GGA-PBEsol predicts that As2 Fe1 Li4 (space group Immm) has a lowest optical phonon at the zone centre (negative if imaginary) of 87.05 cm⁻¹. MACE-MPA-0 (machine-learned potential) gives Cu2CoSnS4 (copper cobalt tin sulphide) (space group Fmm2) (-2% axial strain in the [010] direction) an energy relative to the unstrained cell of 1.644 meV/atom and a uniaxial stress, positive in tension of -1.320 GPa. GGA-PBEsol gives N1 O2 Sc1 Zr1 (space group Imma) an extinction coefficient at 193 nm of 1.194. GGA-PBEsol predicts that Au4In3Sb (space group Pmmm) (remark: doubtful: it relaxed to a cell whose proportions differ from the given one's by over 8%) has a volume of 22.2 Å³ per atom. LDA predicts that P2-sodium cobalt oxide (+3% shear deformation between [1-100] and [0001]) has a computed smallest direct gap of 0.775 eV. GGA-PBEsol predicts that Ca2 Nb1 O6 Sc1 (space group Fm-3m) has a hole mass (harmonic mean over directions) of 1.264 m_e. r²SCAN predicts that As3 Ga2 In3 N2 (space group Cm) has a volume of 20.4 Å³ per atom. GGA-PBEsol predicts that Au2 Cr1 (space group I4/mmm) (+2.4% axial strain in the [001] direction) has a magnetic moment of 0.00 μB per atom. LDA predicts that rock-salt baria has a volume of 20.3 Å³ per atom. r²SCAN gives C3 Hf2 O1 Sn2 (space group R-3m) (at p = 15 GPa) a density of states within about 0.2 eV of the Fermi level of 0.294 states/eV per atom, a shear modulus (Hill average) of 114.3 GPa, a Young's modulus (Hill average) of 296.9 GPa, an elastic constant C11 of 482.0 GPa, an elastic constant C12 of 148.1 GPa and an elastic constant C13 of 139.7 GPa. BEEF-vdW predicts that Cd1 Ni6 Ta1 (space group P4/mmm) (under biaxial strain of -1% in the (001) plane) has a reflectance at 589 nm of 62.22 %, a refractive index at 589 nm of 3.034, an extinction coefficient at 589 nm of 3.981, a refractive index at 193 nm of 1.262 and an extinction coefficient at 193 nm of 1.877. HSE06+D3(BJ) gives C12H8AgN5O3 (space group C2) a computed band gap of 3.15 eV. GGA-PBEsol predicts that Al5 P4 Se1 (space group R-3m) has a density of states within about 0.2 eV of the Fermi level of 0.158 states/eV per atom. HSE gives Au4 Mg1 Sb2 (space group P42/mnm) a computed band gap of 0.00 eV. PBE0 gives orthorhombic perovskite strontium zirconium trioxide (space group Pnma) (+3% biaxial (100) strain at constant perpendicular cell length) a computed band gap of 5.77 eV. PBE0 predicts that Ca3 Mg1 S4 (space group Cmmm) has a computed smallest direct gap of 4.282 eV and a median energy of the optical transitions of 8.383 eV.